| crystal | system | method | core-level Ir 4f7/2 binding energy (from the Fermi level, calibrated to one measured line) [eV] | core-level Ir 4f7/2 binding-energy shift (relative to the substrate's own line) [eV] |
|---|---|---|---|---|
| p(2×2)-O/Ir(111) (0.25 ML, fcc hollow) | surface Ir atom (bonded to 9 Ir, and to C of the adsorbate; 1.2 Å below the adsorbate-free surface's top heavy atom) beside intact adsorbed CH3, at a coverage of 0.98/nm² | RPBE ΔSCF on r2SCAN+rVV10 geometries | 60.37 | -0.44 |